Calculated properties

We ran r2SCAN+rVV10 with HSE06 band edges on N on Te's site in SrCaTeSe (R3m) (remark: further charges may be stable) and found that its zero-phonon line for electron capture in charge state 0 is 1.75 eV, its relaxation energy for electron capture in charge state 0 is 0.68 eV, its mean phonon energy E$_{ph}$ for capture of an electron by the 0 charge state is 20 meV, its S (Huang–Rhys, lower bound) for e⁻ capture at q = 0 is 34.7, its classical barrier height E$_{b}$ for radiationless electron capture at defect charge 0 is 0.42 eV and its E$_{em}$ (radiative e⁻ capture, initial charge 0) is 1.07 eV.